compound	symmetry	system	method	remark	per-atom excess energy E_exc vs. bulk (0 K) [eV atom⁻¹]	excess energy normalized by the nominal surface area at 0 K [J m-2]
cobalt (Co)	P6_3/mmc	free-standing (0001) nanofilm (thickness 0.4 nm), 2 atomic layers	r2SCAN on rescaled PBEsol geometries	not checked against measurements	0.724	2.18